DFT results

compound & symmetry & theory & result \\
\hline
trigonal Ga8As3Sb5 & P3m1 & r2SCAN & V/N 27 Å³ per atom \\
orthorhombic Sc4PdPtAl2 intermetallic & Pmm2 & PBEsol+DMFT & largest long-lived d-shell local moment in the paramagnetic state 0.009 μB; maximum instantaneous local moment of a d shell 0.744 μB; QP mass enhancement 1.001 \\
orthorhombic Zr3Se (zirconium selenide) & Cmcm & PBEsol & bulk modulus K 122 GPa \\
tetragonal Fe3Ni4Si (iron nickel silicide) & I4/mmm & PET-OMat-S (machine-learned potential) & lowest ω_opt(Γ) (< 0 if imaginary) 136.3 1/cm \\